{"compound": "Sc1 Zn5", "space_group": "P6/mmm", "method": "DFT (r2SCAN)", "unscreened plasma energy of free electrons [eV]": 5.29, "least unscreened plasma energy over polarisations [eV]": 5.05, "lowest plasmon [eV]": 12.89, "sunlight absorbed by an opaque piece [%]": 43, "daylight through a 10 nm film [%]": 23, "width of hyperbolic range [eV]": 0.00}
{"compound": "KSrInAs2", "space_group": "C2/m", "method": "r²SCAN+rVV10", "hole mass (along b) [m_e]": 0.21, "hole mass (at 4° from a) [m_e]": 2.3}
{"compound": "As1 P1 Sn1 Zn1", "space_group": "I212121", "method": "DFT (r2SCAN)", "elastic constant (C44) [GPa]": 51.6, "elastic constant (C55) [GPa]": 50.9, "elastic constant (C66) [GPa]": 51.9}
{"compound": "Cu2 Mg9 Y1", "space_group": "I41/amd", "method": "DFT (r2SCAN)", "reflectance (450 nm) [%]": 72, "reflectance (550 nm) [%]": 69, "reflectance (633 nm) [%]": 72, "reflectance (650 nm) [%]": 73}
{"compound": "Ga2 Ti1 Zr1", "space_group": "P4/mmm", "method": "DFT (r2SCAN)", "resistivity times mean free path along worst axis [×10⁻¹⁶ Ω m²]": 17.0}
{"compound": "Rh2 Ti3 Zn1", "space_group": "P-3m1", "method": "DFT (r2SCAN)", "unscreened plasma energy of free electrons [eV]": 4.12, "least unscreened plasma energy over polarisations [eV]": 3.72, "lowest plasmon [eV]": 14.67, "plasmonic quality −ε1/ε2 at 633 nm": 0.18, "sunlight absorbed by an opaque piece [%]": 40, "daylight through a 10 nm film [%]": 28}
{"compound": "VCoRh2", "space_group": "P4/mmm", "method": "DFT (r2SCAN)", "permittivity at 633 nm (ε1)": -4.8, "permittivity at 633 nm (ε2)": 50}
{"compound": "Al1 Fe1 Nb1 Ru1", "space_group": "F-43m", "system": "99Ru Mössbauer spectroscopy", "method": "DFT (r2SCAN)", "isomer shift against Ru metal (Ru) [mm/s]": -0.12, "quadrupole coupling (Ru) [mm/s]": 0.00}